When a free pair of neutral scandium and xenon atoms (lowest state found, E(AB) − E(A) − E(B)) is calculated with scalar-relativistic LDA (remark: not checked against measurements), the interaction energy (0.25 Å apart) is 11433.8 eV, the interaction energy (0.3 Å apart) is 7366.6 eV, the interaction energy (0.35 Å apart) is 4975.9 eV, the interaction energy (0.4 Å apart) is 3502.4 eV, the interaction energy (0.45 Å apart) is 2550.9 eV and the interaction energy (0.5 Å apart) is 1897.0 eV.